formula, symmetry, system, functional, remark, result
zinc-blende InP, F-43m, "vanadium (V, which isn't a vacancy) on In's site, in its lowest form at each charge", DD-r2SCAN, -, "elastic dipole P at charge 0, with P_ij = P δ_ij (positive for expansion of the host) -4.3 eV"
cubic GaP, -, "As_Ga, in its lowest form at each charge", DD-r2SCAN, not checked against measurements, "one third of the trace of the isotropic elastic dipole tensor, Tr(P)/3, in the +1 charge state with the Fermi energy at the valence-band edge (positive if the defect expands the lattice) 3.6 eV"